With r2SCAN with spin–orbit coupling, we obtain for holes in BiGaZrO5 [C2/c, #15] a peak relaxation-time-normalized power factor at 300 K with S at least 100 μV K⁻¹ in absolute value of 5.7 ×10¹⁰ W/(m K² s).

Calculations on AgMgVO4 [I-4, #82] with r²SCAN yield a dominant Raman mode frequency of 859 cm-1, a percentage of the total Raman spectral area in the strongest line of 31, a Raman efficiency (strongest line) of 510 ×10⁻⁹ per cm per sr, a Raman scattering efficiency dS/dΩ summed over all modes of 1600 ×10⁻⁹ per cm per sr and an orientationally averaged clamped-ion permittivity of 3.42.

With r²SCAN, we obtain for SrGeO3 [C2/c, #15] (300 K) a median free path of the heat carriers of 5.8 nm, a median group velocity vg of the heat carriers of 2.4 km/s and a median lifetime of heat-carrying phonons of 2.4 ps.

With r²SCAN, we obtain for KNd2CuS4 [Cmcm, #63] (300 K) a median free path of the heat carriers of 28 nm, a median group velocity vg of the heat carriers of 2.2 km/s and a median lifetime of heat-carrying phonons of 12 ps.

With r2SCAN+U, we obtain for AgCoF5 [C2/c, #15] a highest phonon frequency ω_max of 640 cm-1, a frequency of the highest longitudinal optical (LO) mode at the Γ point of 640 cm-1, an average phonon wavenumber of 261 cm-1, a Debye temperature ΘD based on the mean phonon frequency ⟨ω⟩ of 500 K, a largest phonon band gap of 0 cm-1 and a zero-point energy (ZPE) of 48.5 meV per atom.

Calculations on Ba2Co(AsO4)2 [P-1] (at 600 K) with r2SCAN+U yield a third- to second-order force ratio F3/F2 in percent at classical thermal displacements of 22, a 4ph percentage of the scattering rate of heat-carrying modes of 19 and an off-diagonal contribution to lattice thermal conductivity in percent of 30.

Calculations on Ba2MnSe2F2 [P-4m2, #115] with r2SCAN and HSE06 yield a static k value of 10.5.

Calculations on M-GdNbO4 with GGA-PBEsol (remark: without LO-TO splitting) yield a highest optical phonon frequency at Γ of 791 cm-1.